First-principles data

| compound | space group | theory | result |
|---|---|---|---|
| InCu | No. 129 | DFT (r2SCAN) | average volume per atom 17.9 Å³/atom |
| GaAlSb2 | P-4m2 | DFT (PBEsol) | aggregate shear-wave velocity V_S 2.486 km/s; elastic-constant Debye temperature T_D 268.4 K |